Compound; Space group; System; Method; N(E) within ~0.4 eV of EF [states/eV per atom]
La2RhBi4; P-4m2, no. 115; neutral La self-interstitial (La_i), 28-atom cell; PBEsol; 0.586